formula & space group & case & functional & result \\
\hline
hafnium titanium nitride HfTi$_2$N$_3$ & Cmcm, No. 63 & H at an interstitial site (H$_{i}$) & DFT-r2SCAN & binding energy E$_b$ of one inserted H atom -2.02 eV; V(host + one H atom) − V(host) 3.0 Å^3; net cell magnetic moment change ΔM for one added H atom 0.00 μB \\
copper nickel oxide CuNi$_9$O$_{10}$ & P-1, No. 2 & - & r2SCAN+U & Wulff shape elongation 1.02; Wulff shape flatness 1.05; largest {hkl} Wulff area fraction 35 %; area-averaged γ of the equilibrium crystal shape (ECS) 1.05 J/m²; formation energy of a 5 nm nanoparticle -1.080 eV per atom; sphericity of the Wulff shape 0.81 \\